- wurtzite AlN in P63mc, V on Al's site, charge +2: r²SCAN d(V–N) for the 3 closest N atoms 1.83 Å, radial force constant k_r between V and each of its 3 nearest N neighbours 16.4 eV/Å², V–N distance (4th nearest N atom) 1.83 Å, V–N stretching force constant for the 4th nearest N atom 15.4 eV/Å²